DFT results

Calculations on the ligand transfer F* + HCOOH → HCOO* + HF, which hands HCOO to a top Zn atom (originally bonded to 5 F) on (110) ZnF2 surface (1.65 nm² supercell) with r2SCAN+rVV10 (remark: the product has a lower form) yield a bond length of the newly formed O–Zn bond in the product state of 1.94 Å.